{"formula": "triclinic Li2Mn3O7", "sg": "P-1, triclinic", "xc": "DFT-r2SCAN", "formation energy [eV per atom]": -2.13}